[DFT (r2SCAN)] tetragonal K2LaNb5O15 [No. 127]: K_0 = 168 GPa
[DFT (r2SCAN)] monoclinic La2Y3Au2 [No. 12]: plasma frequency = 2.13 eV, rms Fermi velocity ⟨v_F²⟩^(1/2) = 2.36 ×10⁵ m/s, resistivity–mean free path product (ρλ) = 27.2 ×10⁻¹⁶ Ω m², ω_p,min = 1.69 eV, maximum Drude plasma frequency = 2.55 eV, ρ_0λ along the best axis = 19.9 ×10⁻¹⁶ Ω m²